DFT results

Calculations on a Na4InBr5(100) slab (I4/m, no. 87) (4.8 Å thick film) with DFT-LDA yield a theoretical bandgap of 2.2 eV.